Computed values

* single gas-phase pair of neutral Ge and In atoms, lowest potential curve found, separated-atom asymptote set to zero: scalar-relativistic ωB97M-V (remark: not checked against measurements) interatomic potential at 1.4 Å 28.60 eV, interatomic potential at 1.5 Å 18.43 eV, interatomic potential at 1.6 Å 11.74 eV, interatomic potential at 1.8 Å 4.272 eV, interatomic potential at 2 Å 0.892 eV, interatomic potential at 2.2 Å -0.960 eV
* Mo(110) (clean surface), reaction Mo(MeCp)(CO)2(NO) → O* + C8H7MoNO2* (Mo(MeCp)(CO)2(NO) = dicarbonyl(methylcyclopentadienyl)(nitrosyl)molybdenum), 1.12 nm² periodic slab, gas held at 10 Pa: transition-state theory on optB88-vdW//r2SCAN+rVV10 (remark: r2SCAN+rVV10 missed its lab check on sticking probabilities; the adsorbed molecule has a nearly broken bond) log10 of the net rate per site in s⁻¹ at 150 °C, ignoring competing reactions 4.2, log10 of the net rate per site in s⁻¹ at 250 °C, ignoring competing reactions 4.2, log10 of the net rate per site in s⁻¹ at 350 °C, ignoring competing reactions 4.1, log10 of the net rate per site in s⁻¹ at 450 °C, ignoring competing reactions 4.1
* gas-phase DI channel e⁻ + AlF₂I → 2e⁻ + AlFI⁺ + F: r2SCAN-D4//ωB97X-D3(BJ) (remark: not checked against measurements) minimum energy thermochemically required for the reaction at 0 K 14.30 eV
* wurtzite-structure (B4) CoO(0001) with 5.7 bridging OH per nm², standing in for the native oxide of cobalt, reaction O-H* + Ru(dmbd)(CO)3 → O-Ru(CO)3(dmbd·H)* (Ru(dmbd)(CO)3 = tricarbonyl(2,3-dimethylbutadiene)ruthenium), 1.40 nm² periodic slab, gas held at 10 Pa: transition-state theory on HSE06-D3(BJ)//r2SCAN+rVV10 (remark: r2SCAN+rVV10 missed its lab check on sticking probabilities; a lower path may exist; with estimated vibrations) log10 of the rate constant from the adsorbed state in s⁻¹ at 250 °C -4.6
* amorphous 1:1:2 indium-gallium-zinc oxide, O atom (bonded to 2 In and 2 Zn; 3.87 Å from the defect) at an O vacancy (charge 0; the missing O was bonded to 2 In and 2 Zn; nearest metals Zn at 1.7 Å, In at 2.0 Å, In at 2.1 Å, Zn at 2.4 Å and In at 3.2 Å): r²SCAN (remark: such values missed their lab check; a learned potential made the glass; the sign means little, as η is near 1) ¹⁷O C_Q -2.82 MHz, ηQ 0.97
* molybdenum phosphide (P6̄m2, hexagonal), freestanding (0001) thin film (t = 1.11 nm), 7 atomic layers, Mo-terminated on both sides, ordered H adlayer of 5.5 atoms/nm² on the top surface: PBEsol on rescaled r2SCAN geometries (remark: not checked against measurements) hydrogen adsorption energy ΔE_ads per adatom (referenced to ½ H₂, negative if favorable, without zero-point correction) -0.99 eV
* the gas-phase ion-pair formation e⁻ + CF3COMe → CF3⁻ + CH3CO⁺ + e⁻, parent molecule: 1,1,1-trifluoroacetone: r2SCAN-D4//ωB97X-D3(BJ) (remark: not checked against measurements) minimum energy thermochemically required for the reaction at 0 K 8.87 eV
* corundum (alumina), substitutional Au impurity at the Al site (Au(Al)), global-minimum configuration found for each charge state: r²SCAN (remark: not checked against measurements) algebraically smallest eigenvalue of Pij, the elastic dipole tensor, in the -2 charge state with EF at the valence-band edge (positive if the crystal expands) 10.6 eV, elastic dipole P_mid (intermediate eigenvalue, positive for outward expansion of the crystal), charge -2, EF = VBM 35.4 eV, maximum principal elastic dipole, charge -2, EF − E_VBM = 0 (positive for expansion) 35.4 eV
* W(110) (clean surface), reaction MoCl5 → MoCl4* + Cl* at a full inhibitor layer of butylphosphonic acid (bound by BuPO3H2 → PC4H10O3* + ½ H2; 5.4 per nm²), 1.48 nm² periodic slab, gas held at 10 Pa: transition-state theory on r2SCAN+rVV10 (remark: not checked against measurements; an unconfirmed saddle; each molecule is taken to wait as the bound ion; the adsorbed precursor is ionized, so this holds only at about one per cell; with estimated vibrations) Arrhenius activation energy of the surface reaction starting from the adsorbed state at 400 °C 1.05 eV, log10(ν / s⁻¹) of the reaction out of the adsorbed state at 400 °C 11.4, log10 of the rate constant from the adsorbed state in s⁻¹ at 400 °C 3.5, log₁₀ of the forward reaction rate per surface site (s⁻¹) at 400 °C, back reaction ignored 3.4
* amorphous In-Ga-Zn oxide (In:Ga:Zn = 5:1:3), Ga atom (bonded to 5 O at 1.84 to 2.06 Å), defect-free, quenched sample 4: r²SCAN (remark: such values missed their lab check; a learned potential made the glass) ⁷¹Ga C_Q -14.5 MHz, ηQ 0.31
* Al(N(CH₃)₂)Cl bound to the mixed Al–Sc termination of Al₃Sc(111): rev-vdW-DF2 net adsorbate charge (Bader partitioning of the electron density) -0.41 e, work function change upon adsorption at one adsorbate per 1.16 nm² 0.08 eV, wavenumber of the stiffest harmonic adsorbate mode 2975 cm-1
* amorphous 4:1:1 indium-gallium-zinc oxide, In atom (with a share of the trapped electrons; neighbours O at 2.18, 2.19, 2.23 and 2.56 Å; nearest metal In at 2.95 Å; 1.73 Å from the defect) at an O vacancy holding one H (charge -1; as H on metal; the missing O was bonded to 2 In and 1 Ga; nearest metals In at 1.7 Å, In at 1.8 Å, In at 2.1 Å, In at 3.0 Å and In at 3.6 Å): HSE06 ΔSCF on r2SCAN geometries (remark: not checked against measurements; a learned potential made the glass; it may ionize in a larger cell; metals trap two of the electrons, and in HSE06 such forms are almost never as stable as charge +1; without the cell's charged background, about 0.2 eV higher per unit of positive charge) In 3d core-level binding energy shift relative to the In average in the defect-free film -0.32 eV
* amorphous HfO2 with 6.7 OH per nm², reaction [C5H7O2]* + HfCp2Cl2 → Cl* + [C5H7O2]Hf(C5H5)2Cl* (HfCp2Cl2 = dichlorobis(cyclopentadienyl)hafnium) at a full inhibitor layer of acetylacetone (enol) (bound by Hacac + OH* → C5H7O2* + H2O; 3.3 per nm²), less one molecule per cell,, 1.19 nm² cell: r2SCAN+rVV10 (remark: one patch of a glass that a learned potential made) dTS(Hf–O), reacting atoms 2.75 angstrom, d_short(Cl-Hf) of the reacting pairs at the TS 2.50 angstrom, max of the two reacting Cl-Hf distances at the TS 4.30 angstrom
* Si(001)-2×1 with adsorbed H on all spectator sites, band of the umbrella of GeH3 bonded to Ge (2 modes per cell) at the reacting site after the step Ge2H6(g) → GeH3* + GeH3* (at the two atoms of one dimer (bare Ge and bare Ge)), A_cell = 2.4 nm²: r2SCAN+rVV10 (remark: not checked against measurements; this method's intensities are noisy on Si and Ge, and weak ones by twofold or more; the product may have lower forms) infrared intensity per cell for polarization perpendicular to the surface 170 km/mol
* α-quartz SiO2 (P3221), Hg on Si's site, net spin 0 μB at charge 0 and 1 μB at charge -1, in a metastable form at charge 0: HSE (remark: a lower electronic state was found; such barriers missed their lab check, and real ones can be far lower) classical activation energy for hole capture at charge -1, from the CC diagram 0.82 eV, Marcus barrier height for hole trapping at the defect with charge -1 0.25 eV
* β-Si3N4(0001) with 6.0 NH2 and 6.0 NH per nm², reaction Hf-N-H* + AlCl3 → Hf-N-AlCl2* + HCl (next cycle's ligand exchange; following N-H* + HfCl4 → N-HfCl3* + HCl and then N-HfCl3* + NH3 → N-HfCl2(NH2)* + HCl and then N-HfCl2(NH2)* + NH3 → N-HfCl(NH2)2* + HCl and then N-HfCl(NH2)2* + NH3 → N-Hf(NH2)3* + HCl; the grafted Hf is bonded to one N and two NH2 of the surface), 1.50 nm² cell: ωB97M-V//r2SCAN+rVV10 (remark: not checked against measurements) precursor-state adsorption energy before reaction (negative = bound) -3.28 eV, overall reaction energy, from separated reactants to separated products -1.56 eV, reaction energy from separated reactants to adsorbed products, before desorption -2.00 eV, E_des (product) 0.44 eV
* ZnInGaO4 (R3m), Pt on Zn's site, ordered model, charge +2, 2 unpaired electrons, no free-carrier scattering, averaged over directions: HSE06 (partly with r2SCAN force constants) + T-matrix and Boltzmann transport (remark: the same calculation in r2SCAN missed its lab check on dopants that give free carriers; the defect's scattering is probably a little low; leaves out scattering by the defect's spin or reorientation; the real, disordered material conducts heat much less well) 300 K lattice thermal conductivity at a defect density of 1E17 cm-3 25.4 W/m·K, lattice thermal conductivity at room temperature for a defect concentration of 1 × 10¹⁸ cm⁻³ 25.0 W/m·K, 300 K lattice thermal conductivity at a defect density of 1E19 cm-3 22.7 W/m·K, lattice thermal conductivity at room temperature for a defect concentration of 1 × 10²⁰ cm⁻³ 15.6 W/m·K, phonon heat conductivity for 1 × 10²¹ defects per cubic centimeter at room temperature 7.01 W/m·K
* CH₂NH adsorbed on the Ni/Si termination of NiSi(111): detailed balance with unit sticking on optB88-vdW//rev-vdW-DF2 (remark: the same calculation in rev-vdW-DF2 missed its lab check on binding energies) log10 k_des (s⁻¹) at 200 °C -6.4, log10 k_des (s⁻¹) at 300 °C -2.2, log10 k_des (s⁻¹) at 400 °C 0.8
* the gas-phase dissociative ionization e⁻ + B2(OH)4 → HOBB(OH)2 + OH⁺ + 2 e⁻, parent molecule: tetrahydroxydiboron: CCSD(T)//ωB97X-D3(BJ) (remark: not checked against measurements) minimum energy thermochemically required for the reaction at 0 K 19.25 eV
* bare Cu(111), full inhibitor layer of iodoethane (bound by EtI → C2H5* + I*), 1.48 nm² cell, 2.7 molecules per nm²: r2SCAN+rVV10 work function 4.16 eV
* O vacancy with two H inside, in amorphous InZnO (cation ratio In:Zn = 1:5), avg. over sites: r2SCAN + transition-state theory (remark: a learned potential made the glass; not checked against measurements; in r2SCAN it would probably ionise first at some sites) common logarithm of the jump frequency in s⁻¹ for the lowest-barrier H migration step among metal cations, charge state 0, at 100 °C 2.5, common logarithm of the jump frequency in s⁻¹ for the lowest-barrier H migration step among metal cations, charge state 0, at 250 °C 5.7, common logarithm of the jump frequency in s⁻¹ for the lowest-barrier H migration step among metal cations, charge state 0, at 400 °C 7.5
* aluminum vacancy located in the (112̄0) 180° domain wall of wurtzite-structure AlN, armchair IDB, charge state q = -3, defect coverage of 1 per 107 Å² of domain wall: HSE06 on r2SCAN+rVV10 geometries (remark: not checked against measurements; uncorrected for its images' field, which can attract the wall) Eb to the domain wall (positive if attractive) 0.406 eV, absolute domain-to-domain energy difference of the defect 0.000 eV
* gaseous P(SiH3)⁺, doublet, rearranged, cation of: (silyl)phosphorus: ωB97X-D3(BJ) Hirshfeld charge on P 0.28 e, Hirshfeld Nα − Nβ for the P atom 0.70
* gas-phase conversion of InCl₃ to In(SiH₃)Cl₂ via silylation by Si₂H₆ with release of SiH₃Cl: r2SCAN-D4//ωB97X-D3(BJ) (remark: not checked against measurements) ΔrH(298 K) -33.7 kJ/mol